Simulation summary

adsorbate-free Cu (111) facet, surface Cu atom (bonded to 9 Cu, and to S of the adsorbate; 0.1 Å above the adsorbate-free surface's top heavy atom; one of 4 alike) beside reacted Me2S2 (split into 2 × CH3S (on Cu)), coverage 1.14 × 10¹⁴ cm⁻² by r2SCAN+rVV10 (remark: other products may be lower) -> lower end of the Cu–Cu bond-length range 2.51 angstrom, longest Cu–Cu bond length 2.58 angstrom, substrate–adsorbate bond distance d(Cu–S) 2.25 angstrom